First-principles data

[r²SCAN] CsMn(CN)3 in Fm-3m: theoretical bandgap energy = 0.00 eV
[r²SCAN+rVV10, from the optical spectrum] tetragonal Ag2 Cu1 Sb1 Te4 in I-42m: ħω_p (Drude) = 2.08 eV
[HSE] Sr3Ge2O7 in I4/mmm, temperature: 300: HSE06 BTE lattice thermal conductivity κ_L in the best-conducting direction at room temperature = 8.67 W/m·K, average isotopically pure lattice thermal conductivity at room temperature (BTE, HSE06) = 7.41 W/m·K, fraction of the scattering of heat-carrying phonons arising from four-phonon (4ph) processes in an HSE06 Boltzmann transport calculation at room temperature = 6.0 %, phonon MFP at 50% of cumulative κ_L at room temperature from the HSE06 Boltzmann transport equation = 28.6 nm, κ_ph(300 K) along a from HSE06 Boltzmann transport calculations = 8.67 W/m·K, lattice thermal conductivity along the b axis at room temperature from the Boltzmann transport equation with HSE06 = 8.67 W/m·K
[HSE] rhombohedral As1 Bi3 Te6 in R3m: total magnetic moment per atom = 0.00 μ_B/atom
[r²SCAN's bands fitted to HSE06's (with spin-orbit coupling)] monoclinic Cs1 O3 P1 in P21/c: E_CBM − E_VBM of the bands used (HSE06+SOC) = 7.29 eV
[strained cells' stresses (r²SCAN+rVV10)] tetragonal ordered Mg0.5Zn0.5Se in P-4m2: longitudinal elastic constant supplied to AMSET = 87 GPa
[PBE0, of the electrons alone, at long wavelengths] PbZrO4 in P2/c: optical anisotropy Δn = 0.072, real part of the refractive index = 2.187
[r²SCAN] orthorhombic Ca1 Ge2 Ni1 in Cmcm: pressure coefficient of the highest zone-center phonon frequency = 6.06 cm⁻¹ per GPa, Grüneisen parameter γ of the highest Γ-point mode = 1.82, Raman pressure coefficient ∂ω/∂p (highest-frequency Raman line) = 6.06 cm⁻¹ per GPa, minimum Grüneisen parameter of zone-center modes above 50 cm⁻¹ = 0.73, bulk modulus under hydrostatic pressure = 83 GPa
[the Boltzmann equation for a metal (on r²SCAN's electron-phonon coupling, with PBEsol's spin-orbit correction)] orthorhombic V1 W3 in Immm, spin-orbit: if heavy: resistivity due to phonon scattering at room temperature, calculated with the r2SCAN functional and any correction for spin-orbit interaction = 5.09 μΩ-cm, smallest principal value of the phonon-limited resistivity tensor at room temperature = 4.76 μΩ-cm, electrical resistivity anisotropy ratio (max/min) = 1.17, electron λ_mfp (300 K, r2SCAN, any SOC correction applied) = 22.7 nm, Drude momentum relaxation time of electrons at room temperature in r2SCAN, with any spin-orbit coupling correction included = 25.3 fs, ρ(300 K) for 8 nm × 8 nm wire (r2SCAN, SOC-corrected where applicable) = 18.1 μΩ-cm
[r²SCANh] monoclinic ordered In0.25Al0.75N in Cm: theoretical bandgap energy = 3.50 eV
[HSE] tetragonal ordered CaHg0.5Cd0.5Se2 in I-42m: theoretical E_g (direct) = 2.16 eV
[r²SCAN+rVV10] monoclinic Na1 P2 S6 Sb1 in P21: shear modulus G = 12 GPa, tensile modulus = 31 GPa
[r²SCAN+rVV10] monoclinic Ca4 Ge4 In3 (20-1) in C2/m: surface energy σ = 0.77 J/m²
[strained cells' stresses (r²SCAN+rVV10)] cubic O3 Rb2 Sn2 in I213: longitudinal elastic constant supplied to AMSET = 51 GPa
[GGA-PBEsol] orthorhombic Al2 O2 Y5 in Imma: shear modulus G = 34 GPa, tensile modulus = 88 GPa
[r²SCAN] tetragonal Ca2 La1 N1 in P4/nmm (remark: the magnetic order is undecided): max. atomic moment = 0.08 μ_B, volume magnetization μ_0M = 0.05 T, magnitude of the spin polarisation of the Fermi-level density of states = 11 %
[r²SCAN] tetragonal Se4 V5 in I4/m, spin polarisation off: crystal density = 6.20 g/cc, E_coh per atom = 4.45 eV atom⁻¹, density of states at the Fermi level = 0.452 per eV per atom
[r²SCAN] Ti5Al2C3 in R-3m: shear modulus G = 132 GPa, tensile modulus = 310 GPa
[r²SCAN] cubic Bi1 La3 O6 in I213, temperature: 300: phonon thermal conductivity κ_ph in the direction where it is highest, from the Boltzmann equation with r2SCAN at room temperature = 1.71 W/m·K, r2SCAN-BTE orientationally averaged lattice thermal conductivity at room temperature in the isotopically pure limit = 1.72 W/m·K, 4ph scattering rate Γ_4ph normalised by the total rate for heat-carrying modes at room temperature (BTE with r2SCAN force constants) = 17.7 %, κ-weighted median phonon MFP (r2SCAN, BTE, 300 K) = 35.8 nm, r2SCAN phonon thermal conductivity in the a direction at room temperature from Boltzmann transport theory = 1.71 W/m·K, BTE-calculated b-direction phonon thermal conductivity κ_ph at room temperature in r2SCAN = 1.71 W/m·K
[r²SCAN] hexagonal Ge1 Ni2 (21-30) in P63/mmc, spin polarisation off: surface energy σ = 1.57 J/m²
[r²SCAN+U] trigonal As2 Co1 O6 in P-31m (remark: without scattering by spins): κ_ph,a (300 K, r2SCAN+U BTE) = 23.83 W/m·K, b-axis κ_L at room temperature from the phonon BTE with r2SCAN+U = 23.83 W/m·K, κ_L along c at room temperature (r2SCAN+U, phonon BTE) = 12.42 W/m·K, phonon thermal conductivity κ_ph in the direction where it is highest, from the Boltzmann equation with r2SCAN+U at room temperature = 23.83 W/m·K, average κ_L at room temperature without isotope scattering (r2SCAN+U, phonon BTE) = 20.05 W/m·K
[r²SCAN] monoclinic Al2 Ca4 O11 Si2 in Cc: electronic part of the relative permittivity at the r²SCAN level = 3.22
[r²SCAN+U] Al2VO5 in C2/c, temperature: 300: four-phonon scattering fraction for heat-carrying modes at room temperature from the Boltzmann transport equation with r2SCAN+U = 4.0 %, r2SCAN+U BTE phonon MFP at 50% thermal conductivity accumulation at room temperature = 44.5 nm
[HSE] cubic Cd1 Lu2 O4 in Fd-3m: theoretical E_g (direct) = 3.83 eV
[r²SCAN] CaZrN2 in R-3m: phonon thermal conductivity κ_ph in the direction where it is highest, from the Boltzmann equation with r2SCAN at room temperature = 14.72 W/m·K
[r²SCAN] orthorhombic C2 In1 V5 (011) in Immm: surface energy σ = 2.11 J/m²
[r²SCAN] NaSc3Se4 in R-3m: theoretical bandgap energy = 0.00 eV
[r²SCAN] BaNdAlO4 in I4mm: shear modulus G = 79 GPa, tensile modulus = 201 GPa
[r²SCAN+rVV10] Rb3AuSn4 in Pmmn: crystal density = 5.01 g/cc, energy relative to the most stable decomposition products = -31 meV/atom, E_coh per atom = 2.87 eV atom⁻¹
[r²SCAN] orthorhombic Ga1 O4 Ta1 (112) in Pnc2: surface energy σ = 1.36 J/m²
[r²SCAN] FeSi-type RuSi in P213: r2SCAN phonon thermal conductivity in the a direction at room temperature from Boltzmann transport theory = 15.96 W/m·K, BTE-calculated b-direction phonon thermal conductivity κ_ph at room temperature in r2SCAN = 15.96 W/m·K, κ_L,c(300 K) from DFT (r2SCAN) + phonon BTE = 15.96 W/m·K, κ-weighted median phonon MFP (r2SCAN, BTE, 300 K) = 72.1 nm, r2SCAN-BTE orientationally averaged lattice thermal conductivity at room temperature in the isotopically pure limit = 16.63 W/m·K, 4ph scattering rate Γ_4ph normalised by the total rate for heat-carrying modes at room temperature (BTE with r2SCAN force constants) = 3.0 %
[r²SCAN] hexagonal Ge4 Rh6 Sc1 in P-6m2: ΔE_f = -0.71 eV atom⁻¹